First-principles data

At the BEEF-vdW on rev-vdW-DF2 geometries level, an ordered monolayer of the thiol C8H18S (R-SH → RS* + ½ H2, R = octyl) on adsorbate-free Cu(110) surface (remark: this kind of calculation missed its lab check; without the metal adatoms that real thiolates bind) shows a packing density with the lowest energy per molecule among 3.72, 4.46 and 5.58 of 3.72 molecules/nm².